Compound & Space group & Case & Method & Remark & Result \\
\hline
RuCp2 adsorbed on Ru(10-15) precovered with 1.8 (Cp) per nm² & - & 1.69 nm² cell & optB88-vdW//rev-vdW-DF2 & the same calculation in rev-vdW-DF2 missed its lab check on clean surfaces; an adsorbate's ring lies on the surface, and has nearly left its metal; an adsorbed state may be short-lived; it binds differently on the clean surface & change in adsorption energy relative to the clean surface (positive = weaker binding) 0.82 eV \\
clean (-111)-oriented monoclinic HfO2 surface & - & C atom (in C4H9O; bonded to O and 3 C) of reacted tBuOH (split into C4H9O (on Hf) and H (on O)), adsorbed at a surface density of 0.76 × 10¹⁴ per cm² & HSE06 ΔSCF on r2SCAN+rVV10 geometries & not checked against measurements; other products may be lower & core-level C 1s binding-energy shift (relative to C bonded to O and 3 C in gaseous tBuOH) -0.75 eV \\
elemental tantalum & P42/mnm & Rh_{i} migration & RPBE on r2SCAN geometries & not checked against measurements; activation energies built on it missed their lab check & migration energy for three-dimensional diffusion 1.21 eV \\
SiH2Cl2 adsorption on AlN(10-10) bearing Al–NH2 and N–H terminations, one per top atom & - & coverage 1.08 × 10¹⁴ cm⁻², molecular state & r2SCAN+rVV10 & partly dissociated, with a bond stretched by over 18% & minimum Si-N distance between adsorbate Si and surface N 1.92 Å; shortest H···Cl hydrogen-bond distance (surface N-H donor) 2.30 Å; largest Δr(Si–Cl) upon adsorption 0.396 Å; largest Δr(Si–H) upon adsorption -0.005 Å \\
reaction 3/2 [RhCl3]2(g) + 7/2 Si2H6(g) → Rh3Si4(s) + 3 SiHCl3(g) + 9 H2(g) & - & - & ωB97M(2) with measured sublimation enthalpies and rev-vdW-DF2's formation energy of the solid & the same calculation in ωB97M-V missed its lab check & enthalpy of reaction at 298 K -20.30 eV \\
hydrogenated amorphous silicon carbide (a-SiC:H, 42 at.% H, Si40C44H60 cell) & - & reaction Si-C + HBr → Si-Br + H-C of one molecule with one Si-C bond, one representative site: d(Si–C) = 1.88 Å, attacked Si neighbors 4 C, leaving C neighbors 2 H + 2 Si, ∠Si–C–X = 107°, 108°, 111° from this bond & rev-vdW-DF2 on r2SCAN+rVV10 geometries & the same calculation in r2SCAN+rVV10 missed its lab check on reaction energies; the glass is a bond-switching model & overall reaction energy from the free gas molecule and guest-free glass to the product (negative if downhill) 1.35 eV \\
aqueous oxidation of the Si-H bond of Si(OSiH3)(SiH3)2-H (a cluster model of silicon's native oxide) by peracetic acid with HF & - & microsolvated by 3 additional waters, 1 M etchant with its components preassociated, oxidation via a stepwise route & PBE0-D3(BJ)/SMD//B3LYP-D4 & this method missed its lab check & G_rel of the reactant complex (RC) at 25 °C, with the infinitely separated reactants set to zero 28.4 kJ mol⁻¹; ΔG‡(TS1) relative to separated reactants (Si–O formation + 3 H transfers, 25 °C) 76.3 kJ mol⁻¹; free energy ΔG of the reaction intermediate referenced to infinitely separated reactants (adduct, 25 °C) 68.6 kJ mol⁻¹; ΔG(TS2) relative to separated reactants at 25 °C, H–O forms, Si–H breaks, O–O breaks and 3 H transfers 93.5 kJ mol⁻¹; relative Gibbs energy of the post-reaction complex (25 °C, separated reactants as zero) -421.2 kJ mol⁻¹ \\
solid Hf(C7H13N2)2(NEt2)2 (C7H13N2 has SMILES CN=C(C)C=C(C)[N-]C) & - & hypothetical molecular crystal isostructural with its zirconium counterpart, space group P21/c, 4 formula units per primitive cell & PBE0-D4//rev-vdW-DF2 & the same calculation in rev-vdW-DF2 missed its lab check on differences between like compounds & static sublimation energy without vibrational contributions 119.3 kJ mol⁻¹; approximate solid-to-gas enthalpy change at 298 K (static energy change − 2RT) 114.4 kJ mol⁻¹; static sublimation energy (D4 dispersion term only) 140.6 kJ mol⁻¹ \\
C on Si's site with added F near the interface of nitrided SiO2 on the polar faces of 4H-SiC & - & 3.2 Å into the 4H-SiC from interface 1, the Si face, (0001), of 4H-SiC against nitrided SiO2 & HSE06 hybrid DFT & one site in one model; not checked against measurements & binding energy of F relative to a free F atom (positive if bound), charge state 0 before and after binding 1.62 eV; binding energy of F relative to a free F atom (positive if bound), charge state -1 before and after binding 1.91 eV; BE w.r.t. free F atom (positive = bound, midgap EF in 4H-SiC) 1.62 eV; F removal energy referenced to the free atom at EF = Ev + Eg of 4H-SiC (positive if bound) 1.91 eV \\
gaseous CHF2CF2 & - & name: 1,1,2,2-tetrafluoroethyl radical & binary-encounter-Bethe (BEB) theory on G0W0 levels//ωB97X-D3(BJ) & not checked against measurements & kiz (Maxwellian, Te = 2 eV) 4e-17 m³/s; kiz (Maxwellian, Te = 3 eV) 4.5e-16 m³/s; kiz (Maxwellian, Te = 5 eV) 4.3e-15 m³/s; kiz (Maxwellian, Te = 10 eV) 3.3e-14 m³/s \\
SiO2/Si(001) stack (structure 3) & - & Si atom (bonded to 1 H at 1.47 Å and 3 Si at 2.32 to 2.33 Å; bonded to the added H; 2.1 Å into the Si from the interface) at a Si vacancy with added 3 H (charge -1; 3.3 Å into the Si from the interface) in a stack & HSE06 ΔSCF & atoms' shifts narrowly missed their lab check; one small model of the interface; the frozen core made Si's shifts 12% too large in test molecules & defect-induced shift in the Si 2p binding energy of the same atom -0.42 eV \\
amorphous In-Ga oxide (In:Ga = 3:1) & - & O atom (bonded to 3 In; 1.50 Å from the defect) at an O vacancy holding two H (charge +2; as one H on metal and a hydroxyl; the missing O was bonded to 4 In; nearest metals In at 2.2 Å, In at 2.2 Å, In at 2.2 Å, In at 2.7 Å and In at 3.8 Å) & LAK on r2SCAN geometries & such values missed their lab check; a learned potential made the glass & ¹⁷O NMR quadrupolar coupling parameter C_Q 4.10 MHz \\
fifth intermediate in the aqueous cleavage of the Si-N bond of Si(NH2)2(OH)-NHSiH3 (a cluster model of silicon nitride) by OH⁻ & - & 4 further explicit waters, etchant at 1 mol/L, associative path; at this point: adduct & ωB97M-V/SMD//B3LYP-D4 & - & WBI(Si–N_leaving) 0.31; IAO partial charge of the central Si 1.72 e; IAO partial charge of the leaving nitrogen atom -0.94 e \\
1T-hafnium(IV) sulfide & P-3m1 & interstitial platinum atom (Pt_{i}), optimal growth conditions for doping, Pt at -0.26 eV on a chemical-potential scale where the pure element is 0 & r2SCAN+rVV10 with HSE06 band edges & a lower state may be missing; not checked against measurements & formation energy (charge +2, Fermi level at VBM) -0.23 eV; formation energy (charge +1, Fermi level at VBM) 0.58 eV; formation energy (charge 0, Fermi level at VBM) 1.08 eV; energy of defect formation with the Fermi level at the gap centre 1.08 eV \\
a-Al2O3 on a-SiO2 & - & O vacancy with added 2 H (charge +2; 0.4 Å into the amorphous Al2O3 from the interface; nearest its centre are H at 0.7 Å, H at 1.4 Å and O at 1.8 Å) in a stack & PBEsol on HSE06 geometries & atoms' shifts narrowly missed their lab check; one small model of the interface; includes a wider rearrangement of the stack & O 1s ΔBE due to the defect (initial state, single atom, r = 4.4 Å from the defect centre) 1.03 eV \\
hydrogen-covered silicon (111) & - & band of the bend of GeH bonded to three Si (4 modes per cell) at the reacting site before the step H* + H* → H2(g) (at two neighbouring top atoms (Ge-H and Ge-H)), supercell cross-section 1.2 nm² & GGA-PBEsol & - & intensity-weighted average harmonic wavenumber 549 1/cm \\